First-principles data

[HSE06] ordered HgS0.25Te0.75 (space group Cm): theoretical band gap = 0.00 eV
[GFN1-xTB (tight binding)] In4AlP5 (space group R3m): lowest optical phonon at the zone centre (negative if imaginary) = 34.80 cm⁻¹
[PBEsol] BaSnWO6 (space group P312): static dielectric constant = 16.8
[PBEsol+DMFT] D1a Ni4W: largest lasting moment of a d shell in the paramagnet = 0.095 μB, largest instantaneous moment of a d shell = 1.043 μB, mass enhancement of the quasiparticles = 1.373